{"compound": "hydroxylated monoclinic HfO2(-111), with 2.3 terminal OH and 2.3 bridging OH per nm²", "system": "surface O atom (bonded to H and Hf, and to Ta of the adsorbate; donating an H bond to O; 0.6 Å above the adsorbate-free surface's top heavy atom) beside reacted Ta(NtBu)(NEt2)3 (turned into C16H40N4Ta (with H from the slab, on O)), coverage 0.57 per nm²", "method": "PBEsol ΔSCF on r2SCAN+rVV10 geometries", "remark": "its lab check passed, but had no case like this; other products may be lower", "O 1s BE (vs. E_vac of the adsorbate-free surface, one-point calibration to experiment) [eV]": 535.97, "oxygen 1s core-electron binding energy shift (ΔCEBE) from the same level in the substrate [eV]": 0.63}
{"compound": "clean Ru(0001) surface", "system": "O atom (bonded to C and Si) of intact adsorbed Si(nPr)(OMe)3, coverage 0.63 per nm²", "method": "r2SCAN ΔSCF on r2SCAN+rVV10 geometries", "remark": "its lab check passed, but had no case like this", "O 1s core-level binding energy relative to EF (calibrated against one experimental peak) [eV]": 533.11}
{"compound": "clean CoSi2(111) with the surface stacking sequence Si/Co/Si", "system": "O atom (bonded to H and C, and to Si of the surface) of intact adsorbed tBuOH, coverage 0.91 per nm²", "method": "RPBE ΔSCF on r2SCAN+rVV10 geometries", "remark": "its lab check passed, but had no case like this", "O 1s core-level binding energy relative to EF (calibrated against one experimental peak) [eV]": 533.41}
{"compound": "orthorhombic-phase Hf0.5Zr0.5O2 with TiN(111) top and bottom electrodes and 5.6 O atoms added per nm²", "system": "O atom (bonded to 1 Mg at 2.09 Å, 2 Zr at 2.12 to 2.22 Å and 1 Hf at 2.12 Å; bonded to the added Mg; 3.8 Å into the orthorhombic Hf0.5Zr0.5O2 from the electrode's outer plane that the polarization points towards) at Mg on Hf's site (3.0 Å into the orthorhombic Hf0.5Zr0.5O2 from the electrode's outer plane that the polarization points towards) in a stack", "method": "PBEsol ΔSCF on r2SCAN geometries", "remark": "atoms' shifts narrowly missed their lab check; one small model of the interface; the oxide has a head-to-head domain wall; the oxide's binding energies are probably too high", "Fermi-level-referenced O 1s binding energy (calibrated with one measured line) [eV]": 531.72}
{"compound": "wurtzite ZnO(10-10) face after fluorination to 11.9 F atoms per nm²", "system": "surface O atom (bonded to 3 Zn; 2.7 Å below the adsorbate-free surface's top heavy atom) beside intact adsorbed hexafluoroacetylacetone (enol), coverage 0.75 per nm²", "method": "r2SCAN ΔSCF on r2SCAN+rVV10 geometries", "remark": "its lab check passed, but had no case like this; the surface is metastable, as it has a lower form; at best metastable, as a reacted form is lower; a bond of the surface opens", "O 1s BE (vs. E_vac of the adsorbate-free surface, one-point calibration to experiment) [eV]": 536.55, "oxygen 1s core-electron binding energy shift (ΔCEBE) from the same level in the substrate [eV]": -0.62, "O 1s XPS shift due to initial-state effects, measured from the substrate's own peak [eV]": -0.86, "O 1s final-state shift vs. the substrate line [eV]": 0.24}
{"compound": "α-cristobalite SiO2(101) slab with single (Q3) silanols at a coverage of 4.9 nm⁻²", "system": "O atom (in C10H26MoN3O; bonded to H and Mo; accepting 2 H bonds from O, donating an H bond to O) of the adsorbed product of the step O-Mo(NtBu)2(NMe2)* + H2O → O-Mo(NtBu)(NHtBu)(NMe2)(OH)* (earlier: Mo(NtBu)2(NMe2)2 binds at O-H and loses NMe2 as HNMe2), coverage 0.61 per nm²", "method": "PBEsol ΔSCF on r2SCAN+rVV10 geometries", "remark": "its lab check passed, but had no case like this; the product may have lower forms", "O 1s BE (vs. E_vac of the adsorbate-free surface, one-point calibration to experiment) [eV]": 536.51, "oxygen 1s core-electron binding energy shift (ΔCEBE) from the same level in the substrate [eV]": -1.43}
{"compound": "bare NiAl(110)", "system": "O atom (bonded to W, and to Al of the surface) of intact adsorbed WOCl4, coverage 1.08 per nm²", "method": "PBEsol ΔSCF on r2SCAN+rVV10 geometries", "remark": "its lab check passed, but had no case like this; partly dissociated, with a bond stretched by over 18%", "O 1s core-level binding energy relative to EF (calibrated against one experimental peak) [eV]": 530.91}
{"compound": "OH-terminated bixbyite Y2O3(111) with a bridging OH density of 3.1 nm⁻²", "system": "surface O atom (bonded to 3 Y, and to In of the adsorbate; 0.2 Å below the adsorbate-free surface's top heavy atom; one of 2 alike) beside the adsorbed product of the step O-H* + InMe3 → O-InMe2* + CH4, coverage 0.52 per nm²", "method": "HSE06 ΔSCF on r2SCAN+rVV10 geometries", "remark": "its lab check passed, but had no case like this; the product may have lower forms", "O 1s BE (vs. E_vac of the adsorbate-free surface, one-point calibration to experiment) [eV]": 533.09, "oxygen 1s core-electron binding energy shift (ΔCEBE) from the same level in the substrate [eV]": 0.28}
{"compound": "hydroxylated anatase TiO2(001), with 4.7 terminal OH per nm²", "system": "O atom (bonded to H and C; accepting an H bond from O, donating 2 H bonds to O) of intact adsorbed acetylacetone (enol), coverage 0.78 per nm²", "method": "HSE06 ΔSCF on r2SCAN+rVV10 geometries", "remark": "the real surface's full reconstruction is left out", "O 1s BE (vs. E_vac of the adsorbate-free surface, one-point calibration to experiment) [eV]": 539.06, "oxygen 1s core-electron binding energy shift (ΔCEBE) from the same level in the substrate [eV]": 3.30}
{"compound": "hydroxylated (0001) surface of hexagonal La2O3 with 10.0 OH groups per nm²", "system": "surface O atom (bonded to 5 La; 3.3 Å below the adsorbate-free surface's top heavy atom; one of 2 alike) beside reacted H2S (split into SH (on La) and H (on O)), coverage 0.83 per nm²", "method": "HSE06 ΔSCF on r2SCAN+rVV10 geometries", "remark": "its lab check passed, but had no case like this; one of several forms of this termination; the surface is metastable, as it has a lower form; other products may be lower; a little less sure, as it converged slowly", "O 1s BE (vs. E_vac of the adsorbate-free surface, one-point calibration to experiment) [eV]": 531.79}
{"compound": "hydroxylated monoclinic ZrO2(-111), with 4.5 bridging OH per nm²", "system": "surface O atom (bonded to H and Zr, and to Ga of the adsorbate; 0.9 Å above the adsorbate-free surface's top heavy atom) beside intact adsorbed GaEt3, coverage 0.75 per nm²", "method": "PBEsol ΔSCF on r2SCAN+rVV10 geometries", "remark": "its lab check passed, but had no case like this; a bond of the surface opens", "O 1s BE (vs. E_vac of the adsorbate-free surface, one-point calibration to experiment) [eV]": 536.03, "oxygen 1s core-electron binding energy shift (ΔCEBE) from the same level in the substrate [eV]": 1.20}
{"compound": "NH-terminated TiN(111) (1 ML of NH on the sites of the next N layer)", "system": "O atom (bonded to Ru; accepting an H bond from N; one of 2 alike) of intact adsorbed RuO4, coverage 1.08 per nm²", "method": "RPBE ΔSCF on r2SCAN+rVV10 geometries", "remark": "its lab check passed, but had no case like this; an idealized termination; a bond of the surface opens", "O 1s core-level binding energy relative to EF (calibrated against one experimental peak) [eV]": 529.51}
{"compound": "clean amorphous Al2O3 surface", "system": "surface O atom (bonded to 2 Al; 3.7 Å below the adsorbate-free surface's top heavy atom) beside reacted EtOH (split into C2H5O (on Al) and H (on O)), coverage 0.90 per nm²", "method": "HSE06 ΔSCF on r2SCAN+rVV10 geometries", "remark": "one small patch, and a learned potential made the glass; other products may be lower", "O 1s BE (vs. E_vac of the adsorbate-free surface, one-point calibration to experiment) [eV]": 535.47, "oxygen 1s core-electron binding energy shift (ΔCEBE) from the same level in the substrate [eV]": -1.36}
{"compound": "W(110), with half a layer of O in threefold hollows (2×1)", "system": "surface O atom (bonded to 3 W, and to Mo of the adsorbate; 0.1 Å above the adsorbate-free surface's top heavy atom) beside the adsorbed product of the step MoO2Cl2 → MoO2Cl* + Cl*, coverage 0.88 per nm²", "method": "RPBE ΔSCF on r2SCAN+rVV10 geometries", "remark": "its lab check passed, but had no case like this; the product may have lower forms", "O 1s core-level binding energy relative to EF (calibrated against one experimental peak) [eV]": 531.05}
{"compound": "4H-SiC(0001) surface whose top silicon atoms each carry one chemisorbed OH", "system": "surface O atom (bonded to Si, and to C of the adsorbate; level with the adsorbate-free surface's top heavy atom) beside reacted CF2 (turned into CHF2 (with H from the slab, on O)), coverage 1.02 per nm²", "method": "PBEsol ΔSCF on r2SCAN+rVV10 geometries", "remark": "an idealized termination; other products may be lower", "O 1s BE (vs. E_vac of the adsorbate-free surface, one-point calibration to experiment) [eV]": 537.52}
{"compound": "monoclinic HfO2(010) sandwiched between TiN(001) electrodes with an excess of 3.7 O atoms/nm²", "system": "O atom (bonded to 2 Hf at 1.97 to 2.12 Å and 1 La at 2.25 Å; bonded to the added La; 4.4 Å into the monoclinic HfO2(010) from the electrode's outer plane) at La on Hf's site (2.8 Å into the monoclinic HfO2(010) from the electrode's outer plane) in a stack", "method": "LAK ΔSCF on r2SCAN geometries", "remark": "atoms' shifts narrowly missed their lab check; one small model of the interface; the oxide's binding energies are probably too high", "Fermi-level-referenced O 1s binding energy (calibrated with one measured line) [eV]": 530.06}
{"compound": "clean Rh(111) surface", "system": "O atom (bonded to N) of intact adsorbed Co(CO)3(NO), coverage 1.01 per nm²", "method": "r2SCAN ΔSCF on r2SCAN+rVV10 geometries", "remark": "its lab check passed, but had no case like this; at best metastable, as a reacted form is lower; a charge-transfer final state, so the main line may lie higher", "O 1s core-level binding energy relative to EF (calibrated against one experimental peak) [eV]": 532.70}
{"compound": "clean (100)-oriented MgO surface", "system": "surface O atom (bonded to Mg, and to C of the adsorbate; 2.2 Å above the adsorbate-free surface's top heavy atom) beside reacted hexafluorobutadiene (split into C4F5 (on Mg and O) and F (on Mg)), coverage 0.71 per nm²", "method": "r2SCAN ΔSCF on r2SCAN+rVV10 geometries", "remark": "its lab check passed, but had no case like this; other products may be lower", "O 1s BE (vs. E_vac of the adsorbate-free surface, one-point calibration to experiment) [eV]": 536.21, "oxygen 1s core-electron binding energy shift (ΔCEBE) from the same level in the substrate [eV]": 2.34, "O 1s XPS shift due to initial-state effects, measured from the substrate's own peak [eV]": 1.75, "O 1s final-state shift vs. the substrate line [eV]": 0.59}
{"compound": "W(110)–amorphous Al2O3–W(110) junction with O added at an areal density of 6.2 nm⁻²", "system": "O atom (bonded to 3 Al at 1.78 to 1.92 Å; 2.5 Å from the defect's centre; 3.7 Å into the amorphous Al2O3 from the electrode's outer plane) at an O vacancy (1.4 Å outside the electrode's outer plane) in a stack", "method": "r2SCAN ΔSCF", "remark": "atoms' shifts narrowly missed their lab check; one small model of the interface; the stack has a lower, rebuilt form; the oxide's binding energies are probably too high", "Fermi-level-referenced O 1s binding energy (calibrated with one measured line) [eV]": 532.03}
{"compound": "HfO2/SiO2 on strained Si0.5Ge0.5(001) with the in-plane lattice constant of Si", "system": "mean line of the regular O atoms inside the amorphous SiO2 on the channel's upper face in a stack", "method": "r2SCAN ΔSCF on HSE06 geometries", "remark": "one small model of the interface; the alloy is an ordered stand-in", "O 1s core-level energy below the Si0.5Ge0.5 valence band maximum, with one-point calibration to experiment [eV]": 532.81}
{"compound": "dimerized Si(100) (2×1) fully covered by OH/H pairs, one per dimer, with the OH groups in line along one side of the row", "system": "surface O atom (bonded to H and Si, and to Hf of the adsorbate; donating an H bond to N; 0.1 Å above the adsorbate-free surface's top heavy atom) beside intact adsorbed Hf(NEtMe)4, coverage 0.42 per nm²", "method": "PBEsol ΔSCF on r2SCAN+rVV10 geometries", "remark": "its lab check passed, but had no case like this; the surface is metastable, as it has a lower form; at best metastable, as a reacted form is lower", "O 1s BE (vs. E_vac of the adsorbate-free surface, one-point calibration to experiment) [eV]": 535.97}